Computed values

Task: estimate the rev-vdW-DF2//PBE0-D3(BJ) result for the gas-phase reaction SiH3N(C(CH3)(NCH3))(CH3) → HMe-amd + SiH2 (HMe-amd: N,N'-dimethylacetamidine) (remark: not checked against measurements).
Answer: reaction enthalpy at 298 K 267.2 kJ/mol

Task: estimate the HSE06 ΔSCF on r2SCAN+rVV10 geometries result for a Cl atom (in Cl2Ti; bonded to Ti; one of 2 alike) of the adsorbed product of the step O-H* + O-TiCl3* → (O)2TiCl2* + HCl (earlier: TiCl4 binds at O-H and loses Cl as HCl) on hydroxylated α-Al2O3(0001) slab carrying 15.3 bridging OH groups per square nanometer of surface (adsorption density 0.73 nm⁻²) (remark: not checked against measurements; the product may have lower forms).
Answer: core-level Cl 2p3/2 binding-energy shift (relative to Cl bonded to Ti in gaseous TiCl4) -3.69 eV